Simulation summary

Ru(acac)3(ads) → Ru(CH3C(O)CHC(CH2)O)(acac)2(ads) + H(ads) on NH-precovered Ru(10-15) (5.9 NH/nm²), 1.69 nm² cell, acac: acetylacetonate
functional: RPBE//rev-vdW-DF2
remark: the layer rearranges into a higher form than its reference, and a lower one may exist; the search may have missed a lower arrangement of the layer
TS energy vs. gas-phase reactant: 3.11 eV
TS energy shift, covered minus clean surface, gas-referenced: 3.82 eV